DFT results

compound	symmetry	method	result
Cs2PdSe2	Immm, no. 71	r2SCAN+rVV10	ρ 5.55 g cm⁻³; E_compound − E_competing phases -35 meV/atom; crystal binding energy relative to isolated atoms 3.36 eV per atom
BaHgS2	Cmc21, no. 36	vdW-DF-cx	heat of formation -1.23 eV per atom
Cs6WO6	R-3, no. 148	r²SCAN	heat of formation -1.81 eV per atom
RbNbB6O12	R-3c, no. 167	r2SCAN+rVV10	heat of formation -2.65 eV per atom
half-Heusler ScPtSb	F-43m	r2SCAN+rVV10	ρ 9.47 g cm⁻³; E_compound − E_competing phases -250 meV/atom; crystal binding energy relative to isolated atoms 5.67 eV per atom
Mg3SbBr3	Pm-3m, no. 221	HSE06	theoretical E_gap 1.69 eV
BaSbO3	Fm-3m	r2SCAN, of the electrons alone, at long wavelengths	real part of the refractive index 2.455; linear birefringence 0.000
K4S3Cl2	Pnma, no. 62	DD-r2SCANH	DD-r²SCANH direct–fundamental gap difference E_g,dir − E_g 0.05 eV